First-principles data

ScNiAl₂(010) slab [Cmcm], sites: 1 by RPA, on RPBE's structures => RPA adsorption energy of O -2.70 eV
RhBi₂(100) slab [P2₁/c], sites: 1 by RPA, on RPBE's structures => RPA adsorption energy of O 1.33 eV, OH adsorption energy E_ads calculated within the random-phase approximation (RPA) 0.55 eV, E_ads(O) − E_ads(OH) (RPA) 0.78 eV
NiRhBi₄(110) slab [P2/m], sites: 1 by RPA, on RPBE's structures => RPA adsorption energy of O 1.27 eV, OH adsorption energy E_ads calculated within the random-phase approximation (RPA) 0.76 eV, E_ads(O) − E_ads(OH) (RPA) 0.51 eV